Computed values

Crystal & Symmetry & Method & Bulk modulus B [GPa] \\
\hline
Al$_3$Ga$_3$InN$_7$ & Cm, no. 8 & PET-OMAD-S (machine-learned potential) & 178 \\